{"formula": "TiAl3", "sg": "I4/mmm", "case": "He trapped at a vacancy of Al, the lowest of the inequivalent Al sites", "xc": "RPBE on rescaled r2SCAN geometries", "remark": "not checked against measurements", "base-10 logarithm of the number of vacancies per host atom needed to bind half of the helium atoms at 100 °C": -34.6, "base-10 logarithm of the number of vacancies per host atom needed to bind half of the helium atoms at 400 °C": -19.6, "base-10 logarithm of the number of vacancies per host atom needed to bind half of the helium atoms at 800 °C": -12.7}
{"formula": "HfN", "sg": "Fm-3m, #225", "case": "He bound to the Hf vacancy", "xc": "r2SCAN+rVV10 on rescaled r2SCAN geometries", "remark": "not checked against measurements", "base-10 logarithm of the number of vacancies per host atom needed to bind half of the helium atoms at 100 °C": -50.3, "base-10 logarithm of the number of vacancies per host atom needed to bind half of the helium atoms at 400 °C": -28.1, "base-10 logarithm of the number of vacancies per host atom needed to bind half of the helium atoms at 800 °C": -17.8}